crystal & theory & remark & E_seg relative to the most stable bulk Mo site (negative = bound) [eV] \\
\hline
C migration along a Σ3 [1-10](111) symmetric tilt boundary of bcc-Mo & DFT-r2SCAN & this method missed its lab check & -2.43 \\